crystal & case & method & length of the Mo–N bond that is cleaved in the reaction [angstrom] & Mayer bond order of the Mo–N bond broken in the reaction & length of the H–I bond that is cleaved in the reaction [angstrom] & Mayer bond order of the H–I bond broken in the reaction & Mo-I bond distance (bond that forms during the reaction) [angstrom] & molybdenum-iodine bond order from Mayer analysis for the bond that the reaction forms \\
\hline
the product complex of the gas-phase protolysis Mo(N(CH3)2)4 + HI → Mo(N(CH3)2)3I + HN(CH3)2 & singlet & ωB97X-D3(BJ) & 2.49 & 0.24 & 2.65 & 0.05 & 2.70 & 0.90 \\